formula; space group; system; functional; remark; result; lab value
BaSrZr2O6; Imm2; -; DFT-PBE; -; computed band gap 3.47 eV; -
Al5P2As3; R3m; -; DFT-PBEsol; -; cell volume per atom 21.9 Å³ per atom; -
lithium silver fluoride (Li4AgF5); R-3m; (0001) in-plane biaxial strain of +1%; DFT-PBE; -; effective mass of electrons 1.62 m0; -
RbKMg2F6; P4/mmm; -; HSE06@PBE; -; computed direct band gap 9.765 eV; -
InGa4AlAs6; P3m1; -1% uniaxial strain along [0001]; DFT-PBEsol; -; mean strain normal to the load axis 0.189 %; -
hafnium zirconium nitride (Hf2Zr3N5); C2/m; (010) in-plane biaxial strain of -2.4%; DFT-PBEsol; -; computed band gap 0.00 eV; -
cesium chloride (CsCl); Pm-3m; cell parameters taken from CsBr; DFT (LDA); -; computed direct band gap 4.257 eV; unstrained CsCl (CsCl type, Pm-3m): band gap = 8.3 eV (mostly low-temperature values)
AgCu5Sn2; Pm; +0.8% uniaxial strain along [001]; SevenNet-0 (machine-learned potential); -; cell volume per atom 15.4 Å³ per atom; -
TaSbO5; I4mm; -; r2SCAN+rVV10; doubtful; effective mass of electrons 1.12 m0; -
bcc K; -; -; DFT-r2SCAN; -; "elastic stiffness constant C44 2.65 GPa; Poisson's ratio (Hill) 0.337"; C44 = 1.9 GPa (bcc, 298 K), Poisson's ratio = 0.35 (bcc)
TlSbO3; R-3; -; DFT-HSE06; -; computed band gap 3.49 eV; -
europium hydride (EuH2); Pnma; (001) in-plane biaxial strain of +1.5%; SCAN; -; total magnetic moment per atom 2.33 μB per atom; -